Simulation summary

## LaLuNi₂Sn in No. 65
MS0 results
remark: doubtful: it includes the strain energy of another functional's geometry
mixing enthalpy with respect to P4/mbm La₂Ni₂Sn and P4/mbm Lu₂Ni₂Sn: 29.94 meV atom⁻¹